Simulation summary

| Compound | Symmetry | System | Method | Remark | Result |
|---|---|---|---|---|---|
| Sn₃Al₇ | C2/m | - | GGA-PBEsol | - | theoretical density 4.614 g/cc; average nearest-neighbor distance 2.938 Å; a-axis lattice constant 15.65 Å; unit-cell edge length b 4.095 Å; c-axis lattice parameter 6.312 Å; lattice angle β of the conventional cell 104.2 degrees |
| GeInSbSe | P3m1 | using the GeGaSbSe cell parameters | B3PW91 | - | computed minimum direct energy gap 1.162 eV |
| TaInO₄ | C2/m | +1.5% uniaxial deformation along [010], cell otherwise fixed | GGA-PBEsol | - | E(ε) − E(0) 2.934 meV/atom; σ (uniaxial, tension positive) 4.325 GPa |
| Pb₃NbTi₂Mg₆ | C2/m | - | SevenNet-0 (machine-learned potential) | - | GH 16.37 GPa; Hill-averaged Young's modulus 44.92 GPa; maximum zone-centre phonon frequency ω_max of the modelled cell 244.3 cm-1; ΔH_mix relative to Mg₂TiPb (P4/mmm) and Mg₂NbPb (P4/mmm) -3.195 meV/atom; νH 0.372; aggregate compressional wave velocity VP 3.608 km/s |
| In₃As₂ | R3̄m | - | WC | - | density of states N(E) averaged over approximately EF ± 0.2 eV 0.371 states/eV per atom |
| Al₃PAs₂ | I4̄m2 | +2% equibiaxial strain in (001) | M05-2X | - | computed minimum direct energy gap 4.398 eV |
| Zr₃N₂ | R3̄m | pressure: 4.5 GPa | GGA-PBEsol | without LO-TO splitting | ω_max(Γ) 511 cm-1 |
| half-Heusler TiIrAs | F-43m | - | SCAN+rVV10 | - | conduction-band effective mass 0.20 mₑ |
| Ru₃Nb₂La | P4/mmm | +1.6% equibiaxial strain in (100) | r²SCAN | - | c-axis lattice parameter 10.93 Å; theoretical density 9.437 g/cc; average nearest-neighbor distance 2.741 Å; shortest center-to-vertex distance in the Ru coordination polyhedron 2.625 Å; longest Ru bond length in the first coordination shell 3.218 Å; strain component in the direction normal to (100) -0.836 % |
| Ba₄PBiO | I4mm | - | HSE06 | - | lowest ω_opt(Γ) (< 0 if imaginary) 32.47 cm-1 |
| RuNi | R-3m | - | HSE06 | - | V/N 12.0 A^3/atom |
| Cu₂GeSSe₂ | Cmc2₁ | - | MACE-MPA-0 (machine-learned potential) | - | lowest ω_opt(Γ) (< 0 if imaginary) 47.06 cm-1 |